DFT results

At the DFT (PBE) level, a (110)-oriented surface of SiGeO₄ in C222₁, #20 (15.0-Å-thick slab) (remark: doubtful: it includes the strain energy of another functional's geometry) shows an E_surf of 1.0 J/m^2.